Formula  Space group  System  Method  Remark  Maximum long-time d-shell magnetic moment in the paramagnetic phase [μ_B]  Maximum short-time (τ = 0) d-shell moment [μ_B]
(001) Fe2Ir surface  Cmcm  6.0-Å-thick slab  PBEsol+DMFT  not the ground state  2.114  2.573